Compound	Symmetry	Method	Result
SrCaSn2O6	Fm-3m	MACE-MPA-0 (machine-learned potential)	Voigt–Reuss–Hill shear modulus 84.66 GPa; polycrystalline Young's modulus (Hill) 212.8 GPa; second-order elastic constant C11 282.5 GPa; second-order elastic constant C12 77.24 GPa; second-order elastic constant C44 74.41 GPa; isotropic Poisson ratio (VRH) 0.257
Hf3Ti2Ge3	P63/mcm	PET-OMat-S (machine-learned potential)	Voigt–Reuss–Hill shear modulus 76.87 GPa; polycrystalline Young's modulus (Hill) 193.0 GPa; second-order elastic constant C11 250.8 GPa; second-order elastic constant C12 118.6 GPa; second-order elastic constant C13 48.64 GPa; second-order elastic constant C33 255.4 GPa